First-principles data

Crystal  Symmetry  Theory  Result
monoclinic Cu5Co2Ni5  C2/m  PET-OMat-S (machine-learned potential)  shear modulus (Hill average) 71.24 GPa; Young's modulus (Hill average) 188.5 GPa; Poisson's ratio (Hill average) 0.323; longitudinal speed of sound in a polycrystal 5.493 km/s; transverse speed of sound in a polycrystal 2.809 km/s; elastic Debye temperature 419.1 K
Ta8Nb2CrMo  I4/mmm  SevenNet-0 (machine-learned potential)  shear modulus (Hill average) 19.14 GPa; Young's modulus (Hill average) 55.68 GPa; elastic constant C11 241.5 GPa; elastic constant C12 202.4 GPa; elastic constant C13 185.0 GPa; elastic constant C33 230.2 GPa
rhombohedral CdHg2Zn2S5  R3m  PET-OMAD-S (machine-learned potential)  shear modulus (Hill average) 20.13 GPa; Young's modulus (Hill average) 54.61 GPa; elastic constant C11 86.02 GPa; elastic constant C12 49.04 GPa; elastic constant C13 46.52 GPa; elastic constant C33 118.5 GPa
cubic Ti4Rh4Bi3As  P-43m  PET-OMAD-S (machine-learned potential)  shear modulus (Hill average) 49.15 GPa; Young's modulus (Hill average) 131.6 GPa; elastic constant C11 204.8 GPa; elastic constant C12 102.3 GPa; elastic constant C44 47.82 GPa; Poisson's ratio (Hill average) 0.339